Simulation summary

DFT (PBEsol) gives Ta10IrPd in P-1 a density of states within about 0.4 eV of the Fermi level of 0.671 states/eV per atom, a shear modulus (Hill average) of 82.15 GPa, a Young's modulus (Hill average) of 220.0 GPa, a highest zone-centre vibration of the computed cell of 191.2 cm⁻¹, an energy of mixing from Ta5Pd and Ta5Ir in the C2/m structure of -2.421 meV/atom and a Poisson's ratio (Hill average) of 0.339. PBEsol+D3(BJ) gives a Cd dopant on a Hg site (Cd_{Hg}) (site 2 of 2) in Hg2Zn3Se4Te in Cm (1 in 6) a calculated gap between filled and empty levels of 0.033 eV. DFT (PBEsol) predicts that Ta5NbW6 in Immm has a volume of 16.5 Å³ per atom. DFT (r2SCAN) predicts that a neutral Li-on-Cl antisite (Li_{Cl}) in Cs2LiRhCl6 in P-3m1 (30-atom cell) has a calculated gap between filled and empty levels of 0.556 eV. r2SCAN+rVV10 predicts that neutral interstitial F (F_{i}) in PbReF6 in R-3 (32-atom cell, from the pure elements) has a formation energy of -2.61 eV. DFT (PBEsol) gives a Pb dopant on a Ga site (Pb_{Ga}) (site 4 of 4) in Ga6AsSb5 in R3 (1 in 12) a calculated gap between filled and empty levels of 0.000 eV. HISS gives the Sc6ReO12(10-11) surface in R-3 (11.7 Å film) (remark: doubtful: it includes the strain energy of another functional's geometry) a surface energy of 1.48 J/m². DFT (r2SCAN) predicts that a neutral Se-on-Te antisite (Se_{Te}) (site 1 of 2) in Ge4SeTe3 in Cm (24-atom cell) has a mean outward shift of the defect site's first shell of neighbours of -0.063 Å and a largest shift of a host atom of 0.109 Å. SOGGA predicts that Ti2TaNi in P4/mmm (remark: doubtful: it relaxed to a cell whose proportions differ from the given one's by over 8%) has a volume of 15.0 Å³ per atom. DFT (LDA) gives a Cr dopant on a Mn site (Cr_{Mn}) in MnCo3Se4 in P-43m (1 in 4) a density of states within about 0.4 eV of the Fermi level of 0.892 states/eV per atom, a spin polarisation near the Fermi level of -1.43 %, a net spin moment of the cell of 6.381 μB and a largest spin moment on one atom of 1.753 μB. GFN1-xTB (tight binding) gives Y substituting for Nb in 1T-NbSe2 in P-3m1 (1 in 9) (remark: doubtful: it relaxed to a cell whose proportions differ from the given one's by over 8%) a density of states within about 0.4 eV of the Fermi level of 1.010 states/eV per atom. PBE0 gives Ga substituting for In in K2TlInO4 in P2/m (1 in 4) a calculated widest gap near the Fermi level of 3.302 eV and a calculated gap between filled and empty levels of 3.302 eV.